Relaxed structures from a DFT study of the Zn vacancy at the threading screw (c-type) dislocation in ZnO (P63mc)

They can include metastable forms and reference structures, such as a clean host or a free molecule. Learned potentials proposed many of the starting structures, and made any amorphous part.

The defect in the dipole's cell (O336Zn335, charge +1, net moment 1 μB), relaxed in r2SCAN:
671
Lattice="17.7143 -19.567 2.6031 20.9673 19.567 -2.603 0 0 10.4225" pbc="T T T"
O 27.647 12.088 -1.486
O 17.993 12.189 -1.398
O 16.346 15.055 -1.398
O 21.216 12.14 -1.267
O 24.443 12.106 -1.295
O 19.583 14.988 -1.158
Zn 14.753 10.313 -1.064
O 22.828 14.944 -1.104
Zn 16.394 7.524 -0.856
Zn 27.704 10.208 -0.908
Zn 16.34 13.134 -0.884
Zn 26.113 7.395 -0.765
Zn 17.988 10.305 -0.801
O 21.192 17.768 -0.844
Zn 19.607 7.471 -0.67
Zn 24.478 10.222 -0.714
Zn 21.227 10.255 -0.679
Zn 26.09 13.022 -0.704
Zn 19.595 13.076 -0.652
Zn 17.991 4.677 -0.578
Zn 22.858 7.443 -0.638
Zn 22.847 13.035 -0.599
Zn 17.943 15.883 -0.551
Zn 24.494 4.639 -0.52
Zn 21.233 4.669 -0.472
Zn 21.214 15.839 -0.413
Zn 19.622 1.893 -0.226
Zn 22.865 1.882 -0.203
O 5.135 4.663 -0.115
Zn 1.881 0.895 0.089
Zn 5.12 0.889 0.089
Zn 37.312 0.886 0.135
O 32.315 1.777 0.116
O 8.31 4.794 0.082
Zn 14.59 -0.885 0.184
Zn 24.438 -0.877 0.165
Zn 8.317 0.85 0.184
O 9.768 2.138 0.17
O 34.017 4.596 0.235
O 29.45 -1.68 0.31
Zn 27.663 -0.819 0.322
Zn 34.023 0.869 0.259
O 10 7.496 0.421
Zn 16.331 -3.666 0.518
Zn 6.738 3.674 0.493
Zn 26.041 -3.639 0.623
O 11.653 4.676 0.601
O 11.602 10.315 0.579
O 30.932 -4.537 0.726
O 30.821 4.529 0.732
Zn 11.542 1.548 0.75
O 13.22 7.506 0.789
Zn 13.12 -3.6 0.855
Zn 9.837 3.937 0.918
Zn 8.292 6.598 0.853
O 29.256 7.373 0.928
O 14.811 10.324 0.92
Zn 27.658 -6.424 0.962
Zn 29.263 -3.526 1.034
Zn 32.514 3.509 0.976
O 8.274 -4.637 1.091
O 13.448 2.014 1.082
O 14.84 4.723 1.14
O 16.431 7.503 1.125
O 27.643 10.196 1.072
O 16.401 13.157 1.101
Zn 11.555 -6.519 1.241
O 9.951 -1.724 1.201
O 32.331 -1.558 1.244
O 27.751 4.461 1.229
Zn 11.546 6.553 1.217
O 26.086 7.357 1.217
O 18.022 10.313 1.181
Zn 30.694 -0.333 1.263
O 22.855 7.42 1.345
O 19.624 7.454 1.312
O 24.457 10.23 1.268
O 21.234 10.266 1.302
O 19.618 13.115 1.328
O 26.044 13.063 1.279
Zn 9.947 -9.356 1.387
Zn 30.852 -6.412 1.354
O 5.093 -4.636 1.404
O 29.541 1.383 1.357
O 18.003 4.63 1.405
Zn 30.92 6.4 1.354
Zn 13.143 9.375 1.387
O 22.837 13.07 1.381
O 17.995 15.959 1.433
Zn 9.965 -3.703 1.507
O 21.236 4.618 1.511
O 24.491 4.57 1.465
Zn 29.307 9.249 1.543
Zn 14.74 12.184 1.542
Zn 8.345 -6.535 1.615
Zn 32.388 -3.538 1.623
O 6.705 -1.824 1.578
Zn 29.429 3.45 1.635
O 21.222 15.895 1.567
O 3.483 -1.818 1.736
O 35.627 -1.738 1.672
O 26.152 1.732 1.7
O 16.357 1.785 1.668
Zn 13.152 3.847 1.653
Zn 27.738 6.395 1.726
Zn 14.759 6.613 1.655
Zn 16.367 9.381 1.703
Zn 27.666 12.042 1.749
O 19.602 1.816 1.758
O 22.867 1.8 1.782
Zn 26.082 9.246 1.807
Zn 17.964 12.171 1.828
Zn 16.326 14.985 1.802
Zn 17.976 6.54 1.904
Zn 19.593 9.34 1.888
Zn 22.842 9.308 1.929
Zn 24.458 12.09 1.933
Zn 6.753 -3.756 2.002
Zn 16.339 3.74 1.997
Zn 21.221 6.529 2.013
Zn 24.477 6.487 1.964
Zn 21.208 12.125 1.961
O 17.915 -0.984 2.089
O 21.19 -0.973 2.091
O 24.457 -0.988 2.148
O 1.873 0.976 2.074
O 5.138 0.979 2.079
O 37.277 0.995 2.12
Zn 26.135 3.682 2.081
Zn 19.574 14.944 2.065
Zn 22.832 14.898 2.123
Zn 3.501 -3.745 2.168
O 14.553 -1.042 2.221
O 8.361 1.01 2.187
Zn 19.591 3.746 2.184
Zn 22.853 3.731 2.208
O 27.712 -1.09 2.32
Zn 8.252 -0.927 2.275
Zn 33.979 -0.879 2.282
Zn 11.049 -0.641 2.259
Zn 27.783 0.879 2.339
Zn 14.632 0.967 2.285
O 33.956 1.09 2.276
O 19.591 -14.918 2.434
O 19.561 -3.751 2.373
O 22.819 -3.749 2.409
Zn 5.115 -0.963 2.435
Zn 21.208 17.694 2.383
O 16.321 -14.933 2.534
O 16.307 -3.757 2.499
Zn 1.868 -0.956 2.48
Zn 37.28 -0.946 2.475
Zn 17.963 0.956 2.458
Zn 21.22 0.959 2.5
Zn 24.493 0.954 2.506
O 6.763 3.762 2.486
O 17.96 -12.142 2.63
O 21.214 -12.118 2.6
O 19.582 -9.33 2.64
O 17.951 -6.539 2.611
O 21.196 -6.527 2.565
O 26.066 -3.747 2.6
O 24.436 -12.054 2.721
O 22.821 -9.3 2.678
O 24.451 -6.522 2.678
O 11.546 1.12 2.691
O 14.701 -12.154 2.82
O 16.337 -9.361 2.755
O 14.71 -6.591 2.814
O 13.067 -3.808 2.845
Zn 19.55 -1.827 2.805
Zn 22.8 -1.825 2.839
Zn 3.506 1.826 2.799
O 8.358 6.587 2.832
O 26.085 -9.285 2.871
O 27.702 -6.478 2.944
Zn 16.28 -1.808 2.85
Zn 6.724 1.829 2.906
Zn 35.678 1.815 2.934
O 9.96 3.864 2.872
Zn 17.982 -15.89 3.01
Zn 21.22 -15.886 2.986
O 13.088 -9.356 3.02
O 29.329 -3.646 3.028
Zn 26.02 -1.818 3.001
O 32.413 3.647 2.976
O 11.461 -12.177 3.144
Zn 17.956 -4.629 3.121
Zn 21.179 -4.624 3.075
Zn 5.111 4.638 3.105
Zn 14.75 -15.92 3.184
Zn 19.601 -13.087 3.18
Zn 22.825 -13.072 3.225
Zn 19.584 -7.448 3.231
O 11.48 -6.536 3.223
Zn 24.403 -4.624 3.187
Zn 9.823 1.932 3.209
O 11.608 6.522 3.201
Zn 16.37 -13.1 3.286
Zn 17.988 -10.284 3.3
Zn 21.204 -10.261 3.266
Zn 16.379 -7.479 3.348
Zn 22.8 -7.424 3.269
O 30.919 -6.412 3.342
Zn 14.762 -4.689 3.313
O 30.895 -0.686 3.332
O 30.849 6.414 3.34
Zn 24.416 -10.206 3.387
O 9.878 -9.357 3.367
Zn 13.183 -1.944 3.405
Zn 32.469 1.754 3.406
Zn 34.108 4.588 3.407
Zn 8.263 4.697 3.385
O 13.207 9.331 3.37
Zn 13.145 -13.126 3.547
Zn 14.76 -10.292 3.487
Zn 26.035 -7.408 3.453
Zn 27.633 -4.588 3.453
O 9.76 -3.852 3.477
Zn 29.17 -1.766 3.459
O 29.248 9.242 3.526
O 14.812 12.154 3.525
Zn 27.651 -10.205 3.647
Zn 13.156 -7.482 3.643
O 8.248 -6.576 3.596
O 32.504 -3.546 3.615
O 29.254 3.521 3.617
O 13.146 3.603 3.624
O 14.792 6.486 3.631
Zn 9.931 7.472 3.638
O 27.662 6.396 3.712
O 16.407 9.32 3.684
O 27.63 12.063 3.73
Zn 11.546 -10.315 3.798
Zn 29.25 -7.384 3.777
Zn 11.536 -4.647 3.812
O 26.044 9.244 3.789
Zn 11.54 10.29 3.81
O 18.016 12.141 3.809
O 16.425 14.958 3.787
Zn 30.926 4.553 3.943
Zn 11.482 4.662 3.854
O 24.446 6.447 3.944
O 18.004 6.486 3.884
O 19.618 9.308 3.869
O 22.836 9.29 3.909
O 21.226 12.127 3.943
O 24.445 12.105 3.915
Zn 9.944 -7.494 4.011
Zn 30.834 -4.56 3.96
O 6.677 -3.663 3.994
O 11.338 -1.381 3.969
O 30.883 0.625 4.05
O 16.377 3.663 3.976
O 21.225 6.487 3.993
Zn 13.127 7.471 4.035
O 19.611 14.963 4.047
O 3.468 -3.686 4.149
O 26.065 3.607 4.065
Zn 29.318 7.383 4.149
O 22.84 14.941 4.106
O 19.601 3.689 4.163
O 22.832 3.674 4.187
Zn 14.751 10.28 4.151
Zn 9.552 -2.155 4.346
O 8.179 -0.796 4.257
O 34.107 -0.731 4.302
O 14.617 0.849 4.287
Zn 12.78 1.742 4.342
Zn 14.693 4.633 4.33
Zn 27.695 10.186 4.311
Zn 16.366 13.063 4.339
Zn 8.269 -4.786 4.369
Zn 32.475 -1.774 4.38
O 5.061 -0.881 4.416
O 27.592 0.717 4.351
O 17.942 0.901 4.437
Zn 29.188 1.783 4.429
Zn 27.741 4.578 4.435
Zn 26.105 7.388 4.441
Zn 16.354 7.46 4.352
Zn 17.983 10.262 4.412
O 21.211 17.76 4.368
O 1.857 -0.89 4.461
O 37.312 -0.87 4.456
O 21.2 0.904 4.481
O 24.436 0.876 4.487
Zn 19.594 7.452 4.54
Zn 21.226 10.243 4.532
Zn 24.475 10.22 4.495
Zn 26.088 13.028 4.507
Zn 5.102 -4.676 4.627
Zn 17.945 4.657 4.635
Zn 22.853 7.434 4.573
Zn 22.849 13.032 4.613
Zn 19.602 13.055 4.558
Zn 24.482 4.624 4.687
Zn 21.214 4.66 4.737
Zn 17.974 15.852 4.661
O 16.34 -1.875 4.841
O 19.581 -1.871 4.788
O 22.831 -1.876 4.822
O 3.531 1.878 4.782
Zn 16.244 1.869 4.795
Zn 21.225 15.832 4.8
Zn 6.677 -1.882 4.898
Zn 35.651 -1.824 4.887
Zn 26.081 1.841 4.946
O 6.825 1.871 4.892
O 35.682 1.9 4.921
O 17.968 -15.815 4.99
O 21.226 -15.816 4.968
Zn 3.474 -1.888 4.972
O 26.098 -1.889 4.986
Zn 19.558 1.887 4.974
Zn 22.821 1.88 5.009
O 17.949 -4.655 5.102
O 21.2 -4.648 5.056
O 10.146 1.902 5.141
O 5.167 4.657 5.09
O 14.714 -15.817 5.163
O 19.601 -13.038 5.159
O 22.846 -13.02 5.208
O 21.216 -10.234 5.246
O 19.585 -7.446 5.211
O 22.831 -7.429 5.249
O 24.454 -4.65 5.169
O 16.346 -13.043 5.265
O 17.98 -10.264 5.278
O 16.367 -7.504 5.327
O 14.777 -4.786 5.295
Zn 17.962 -0.88 5.309
Zn 21.195 -0.889 5.319
Zn 1.902 0.902 5.301
Zn 5.161 0.892 5.306
Zn 37.337 0.903 5.342
Zn 17.969 -17.74 5.419
O 24.459 -10.205 5.367
O 26.085 -7.427 5.436
O 27.705 -4.645 5.442
O 13.317 -2.131 5.383
Zn 24.428 -0.89 5.381
Zn 14.766 -0.841 5.398
Zn 8.501 0.891 5.39
O 32.468 2.037 5.427
O 8.419 4.675 5.357
O 34.097 4.706 5.392
O 13.096 -13.075 5.526
O 14.718 -10.271 5.467
O 29.385 -1.873 5.453
Zn 34.109 0.91 5.493
O 27.709 -10.217 5.629
O 13.089 -7.488 5.628
Zn 19.575 -3.675 5.605
Zn 22.802 -3.679 5.642
Zn 27.647 -0.871 5.587
O 10.015 7.485 5.619
Zn 19.604 -14.943 5.665
Zn 16.346 -3.666 5.709
Zn 6.759 3.672 5.725
Zn 16.375 -14.948 5.765
Zn 21.209 -12.118 5.831
O 11.486 -10.308 5.781
O 29.326 -7.409 5.762
Zn 17.975 -6.489 5.835
Zn 21.193 -6.48 5.799
O 11.435 -4.669 5.811
Zn 26.019 -3.684 5.83
O 11.643 4.672 5.829
O 11.603 10.307 5.791
Zn 17.994 -12.143 5.862
Zn 19.593 -9.305 5.872
Zn 22.805 -9.286 5.916
Zn 24.419 -6.484 5.914
O 30.795 4.615 5.931
Zn 14.764 -12.154 6.039
Zn 24.406 -12.082 5.968
Zn 16.385 -9.355 5.987
O 9.87 -7.501 5.996
O 30.95 -4.58 5.951
Zn 11.545 -1.541 5.963
O 13.209 7.488 6.014
Zn 26.036 -9.288 6.105
Zn 14.795 -6.592 6.063
Zn 13.249 -3.93 6.131
Zn 9.969 3.605 6.066
Zn 8.347 6.516 6.05
O 29.238 7.428 6.131
O 14.807 10.318 6.132
Zn 13.151 -9.357 6.247
Zn 27.634 -6.487 6.183
Zn 32.594 3.845 6.235
O 8.251 -4.718 6.347
Zn 29.194 -3.73 6.266
O 9.641 -2.007 6.292
O 32.593 -1.803 6.347
O 14.814 4.642 6.304
O 16.411 7.479 6.33
O 27.65 10.252 6.291
O 16.407 13.137 6.321
Zn 11.551 -12.18 6.372
Zn 11.542 -6.547 6.425
Zn 31.009 1.408 6.429
O 13.134 1.731 6.415
O 29.144 1.857 6.387
O 27.647 4.612 6.418
O 26.05 7.423 6.423
O 18.016 10.299 6.393
Zn 11.534 6.524 6.455
O 19.618 7.457 6.522
O 21.231 10.269 6.513
O 24.448 10.256 6.476
O 19.623 13.102 6.539
O 26.056 13.086 6.489
Zn 9.947 -9.371 6.593
Zn 30.859 -6.468 6.568
O 5.095 -4.629 6.609
Zn 30.762 -1.363 6.629
O 17.996 4.639 6.621
Zn 30.911 6.49 6.565
O 22.842 7.435 6.554
Zn 13.143 9.36 6.602
O 22.842 13.078 6.593
O 18.012 15.925 6.644
Zn 13.123 3.709 6.721
O 21.228 4.626 6.72
O 24.46 4.598 6.669
O 16.381 1.83 6.795
Zn 14.744 6.539 6.829
Zn 29.309 9.297 6.759
Zn 14.736 12.178 6.759
O 21.234 15.89 6.78
Zn 8.332 -6.609 6.862
Zn 9.936 -3.841 6.862
Zn 32.484 -3.725 6.889
O 6.734 -1.779 6.873
O 35.67 -1.774 6.876
O 26.116 1.768 6.93
Zn 29.313 3.751 6.942
Zn 16.358 9.359 6.906
O 3.495 -1.813 6.957
O 19.601 1.824 6.959
O 22.853 1.811 6.993
Zn 27.701 6.507 6.962
Zn 26.082 9.303 7.023
Zn 27.705 12.111 6.958
Zn 17.969 12.155 7.043
Zn 16.339 14.964 7.042
Zn 17.969 6.548 7.113
Zn 19.593 9.341 7.101
Zn 22.843 9.32 7.139
Zn 24.471 12.113 7.144
Zn 6.754 -3.733 7.203
Zn 16.334 3.762 7.218
Zn 21.216 6.535 7.223
Zn 24.466 6.51 7.174
Zn 21.218 12.126 7.173
O 17.944 -0.971 7.299
O 21.203 -0.967 7.303
O 1.897 0.979 7.286
O 5.173 0.993 7.292
O 37.31 0.986 7.327
Zn 26.102 3.72 7.292
Zn 19.593 14.928 7.279
Zn 22.852 14.907 7.334
O 17.978 -17.685 7.402
Zn 3.508 -3.742 7.385
O 14.722 -1.003 7.402
O 24.462 -0.976 7.362
O 8.536 1.052 7.427
Zn 22.842 3.74 7.421
Zn 19.587 3.752 7.389
Zn 8.456 -0.958 7.492
Zn 12.037 0.646 7.473
Zn 14.833 0.934 7.49
O 34.045 1.007 7.473
O 19.614 -14.915 7.646
O 19.577 -3.745 7.588
O 22.83 -3.744 7.623
O 27.751 -0.988 7.564
Zn 34.027 -0.959 7.569
Zn 27.794 1.006 7.646
Zn 21.226 17.691 7.593
O 16.354 -14.91 7.747
O 16.326 -3.755 7.702
Zn 1.878 -0.952 7.696
Zn 37.299 -0.955 7.685
Zn 5.128 -0.948 7.661
Zn 17.969 0.971 7.656
Zn 21.212 0.965 7.711
Zn 24.477 0.968 7.721
O 6.78 3.766 7.706
O 17.982 -12.133 7.842
O 21.235 -12.122 7.812
O 17.963 -6.54 7.819
O 21.209 -6.529 7.779
O 26.083 -3.732 7.809
O 24.479 -12.097 7.946
O 19.596 -9.33 7.853
O 22.842 -9.313 7.895
O 24.461 -6.517 7.894
O 11.539 -1.113 7.906
O 14.736 -12.113 8.021
O 16.355 -9.348 7.967
O 14.733 -6.578 8.041
Zn 19.572 -1.82 8.023
Zn 3.533 1.835 8.004
O 8.377 6.6 8.027
O 26.092 -9.292 8.085
O 13.128 -3.857 8.084
Zn 16.357 -1.823 8.123
Zn 22.811 -1.821 8.055
Zn 6.806 1.816 8.056
O 10.021 3.816 8.056
Zn 18.003 -15.882 8.223
Zn 21.242 -15.883 8.197
O 13.097 -9.338 8.228
O 27.699 -6.477 8.164
O 29.298 -3.653 8.243
Zn 26.046 -1.796 8.181
Zn 35.724 1.808 8.153
O 32.475 3.72 8.189
Zn 17.975 -4.633 8.323
Zn 21.192 -4.626 8.288
O 30.831 1.033 8.308
Zn 5.13 4.637 8.327
Zn 14.776 -15.879 8.391
Zn 19.617 -13.084 8.393
Zn 22.842 -13.08 8.444
O 11.476 -12.141 8.357
Zn 19.595 -7.449 8.442
O 11.481 -6.514 8.409
Zn 24.417 -4.615 8.4
Zn 13.261 -1.925 8.426
O 11.608 6.542 8.437
Zn 16.387 -13.08 8.498
Zn 18.001 -10.279 8.515
Zn 21.216 -10.264 8.479
Zn 22.813 -7.432 8.481
O 30.917 -6.421 8.549
O 30.966 -1.12 8.496
Zn 8.324 4.696 8.523
O 30.853 6.425 8.546
Zn 24.436 -10.238 8.599
O 9.882 -9.321 8.576
Zn 16.4 -7.476 8.574
Zn 14.824 -4.69 8.598
Zn 32.63 1.8 8.627
Zn 9.903 1.952 8.615
O 13.208 9.362 8.582
Zn 14.774 -10.261 8.702
Zn 26.034 -7.418 8.674
Zn 27.615 -4.597 8.709
O 13.33 3.859 8.691
Zn 34.166 4.618 8.684
O 29.252 9.248 8.74
O 14.801 12.19 8.74
Zn 13.185 -13.041 8.768
Zn 13.158 -7.464 8.845
O 8.297 -6.479 8.839
O 9.941 -3.596 8.834
Zn 29.142 -1.761 8.773
O 14.842 6.581 8.811
Zn 27.655 -10.224 8.861
O 32.531 -3.597 8.865
O 29.296 3.525 8.915
O 27.671 6.397 8.944
Zn 9.932 7.487 8.858
O 16.417 9.369 8.887
Zn 11.551 -10.277 9.013
Zn 29.25 -7.393 8.993
Zn 11.553 4.651 9.025
O 26.051 9.253 9.004
Zn 11.54 10.317 9.018
Zn 11.605 -4.656 9.065
O 18.018 6.504 9.097
O 19.614 9.328 9.083
O 22.835 9.298 9.121
Zn 9.962 -7.463 9.244
Zn 30.824 -4.563 9.167
O 6.713 -3.656 9.183
O 11.751 1.392 9.181
O 16.415 3.669 9.21
Zn 30.969 4.568 9.177
O 21.231 6.495 9.204
O 24.45 6.461 9.155
Zn 13.145 7.497 9.226
O 26.076 3.643 9.272
O 3.493 -3.683 9.365
O 19.629 3.69 9.371
O 22.849 3.68 9.402
Zn 29.328 7.389 9.372
Zn 8.395 -4.627 9.539
O 8.466 -0.839 9.494
O 14.913 0.803 9.472
Zn 10.299 -1.736 9.551
O 5.144 -0.893 9.64
O 34.084 -0.843 9.556
O 18.034 0.889 9.637
O 27.786 0.877 9.63
Zn 13.539 2.161 9.56
Zn 14.821 4.79 9.584
Zn 32.373 -1.795 9.695
O 1.884 -0.9 9.677
O 37.318 -0.888 9.668
O 21.247 0.9 9.692
O 24.495 0.895 9.703
Zn 27.777 4.562 9.669
Zn 5.147 -4.652 9.841
Zn 29.613 1.713 9.762
Zn 6.841 -1.862 10.001
O 19.563 -1.869 10.006
O 22.838 -1.867 10.037
O 3.5 1.877 9.987
O 6.745 1.884 10.046
O 16.267 -1.863 10.109
Zn 35.668 -1.86 10.101
Zn 16.415 1.887 10.116
Zn 26.155 1.868 10.125
O 35.639 1.852 10.14
O 17.979 -15.814 10.205
O 21.239 -15.806 10.179
Zn 3.527 -1.88 10.174
O 26.118 -1.848 10.168
O 17.928 -4.648 10.307
O 21.2 -4.641 10.268
O 14.722 -15.823 10.374
O 19.602 -13.029 10.373
O 22.852 -13.018 10.424
O 19.577 -7.437 10.423
O 24.477 -4.625 10.382
O 12.947 -1.895 10.357
O 16.348 -13.039 10.478
O 17.968 -10.246 10.494
O 21.217 -10.227 10.458
O 22.838 -7.416 10.46
Zn 17.929 -0.885 10.526
Zn 21.189 -0.893 10.531
Zn 17.992 -17.739 10.632
O 24.467 -10.193 10.577
O 16.33 -7.458 10.551
O 14.673 -4.667 10.57
O 13.112 -13.063 10.747
O 14.717 -10.257 10.682
O 26.105 -7.395 10.654
O 27.756 -4.562 10.688
O 27.712 -10.203 10.842
O 13.075 -7.475 10.827
Zn 19.566 -3.678 10.815
Zn 19.616 -14.936 10.876
Zn 22.809 -3.674 10.851
Zn 16.386 -14.945 10.974
Zn 21.215 -12.114 11.043
O 11.486 -10.298 10.994
O 29.331 -7.383 10.973
Zn 21.193 -6.477 11.009
O 11.446 -4.665 11.039
Zn 17.995 -12.13 11.073
Zn 19.593 -9.299 11.084
Zn 22.811 -9.278 11.123
Zn 17.967 -6.481 11.054
Zn 24.428 -6.464 11.122
Zn 24.422 -12.079 11.164
Zn 16.374 -9.32 11.2
O 9.881 -7.483 11.222
Zn 14.778 -12.135 11.264
Zn 26.043 -9.264 11.312
Zn 14.744 -6.51 11.26
Zn 13.15 -9.336 11.461
Zn 11.556 -12.169 11.587
O 17.953 -17.696 12.615
